Sc3Pd4Ge4 (space group Immm) was studied in r2SCAN meta-GGA, where its field gradient Vzz (Pd) equals -4.23 ×10²¹ V/m², its field gradient's asymmetry (Pd) equals 0.00, its quadrupole coupling size (Pd) equals 67.4 MHz and its highest NQR line (Pd) equals 20.2 MHz.